Calculated properties

With DFT (r2SCAN), we obtain for an O atom (bonded to 2 Ga and 1 Zn; 3.37 Å from the defect) at an O vacancy (charge +2; the missing O was bonded to 1 In and 2 Zn; nearest metals Zn at 2.6 Å, Zn at 2.7 Å, In at 3.1 Å, Zn at 3.5 Å and Ga at 3.6 Å) in amorphous InGaZnO4 (cooled at 270 K/ps) (remark: not checked against measurements; a learned potential made the glass; includes a lasting rearrangement of the glass; without the cell's charged background, about 0.2 eV higher per unit of positive charge; with the core hole its sign may differ) an initial-state O 1s binding-energy shift (relative to its element's mean in the defect-free film) of -0.23 eV and an initial-state O 1s binding-energy shift (relative to the same atom without the defect) of 0.40 eV.
With DFT (r2SCAN), we obtain for an O atom (bonded to 1 In, 2 Ga and 1 Zn; 3.39 Å from the defect) at an O vacancy holding one H (charge -1; as H on metal; the missing O was bonded to 2 In and 1 Ga; nearest metals In at 1.9 Å, In at 2.1 Å, Ga at 2.9 Å, In at 3.1 Å and Ga at 3.2 Å) in amorphous indium gallium zinc oxide with an atomic ratio of In:Ga:Zn = 4:2:3 (remark: not checked against measurements; a learned potential made the glass; it may ionize in a larger cell; metals trap two of the electrons, and in HSE06 such forms are almost never as stable as charge +1; includes a lasting rearrangement of the glass; without the cell's charged background, about 0.2 eV higher per unit of positive charge; with the core hole its sign may differ) an initial-state O 1s binding-energy shift (relative to its element's mean in the defect-free film) of 0.23 eV and an initial-state O 1s binding-energy shift (relative to the same atom without the defect) of 0.08 eV.
With DFT (r2SCAN), we obtain for an O atom (neighbours In at 2.06 Å (which has 5 O), In at 2.26 Å (6 O), In at 2.33 Å (6 O), In at 2.37 Å (6 O)) in amorphous form of In2O3 (undefected host, quenched structure no. 3) (remark: not checked against measurements; a learned potential made the glass) an initial-state O 1s binding-energy shift (relative to its element's mean in the defect-free film) of 0.09 eV.
Calculations on an O atom (bonded to 2 In and 1 Ga; to 2 In and 2 Ga without the defect; 2.64 Å from the defect) at an O vacancy (charge 0; the missing O was bonded to 4 In; nearest metals In at 1.7 Å, In at 2.1 Å, In at 2.5 Å, In at 2.6 Å and Ga at 3.8 Å) in a-InGaO (In:Ga = 1:1) with DFT (r2SCAN) (remark: not checked against measurements; a learned potential made the glass; includes a lasting rearrangement of the glass; with the core hole its sign may differ) yield an initial-state O 1s binding-energy shift (relative to its element's mean in the defect-free film) of 0.06 eV and an initial-state O 1s binding-energy shift (relative to the same atom without the defect) of 0.13 eV.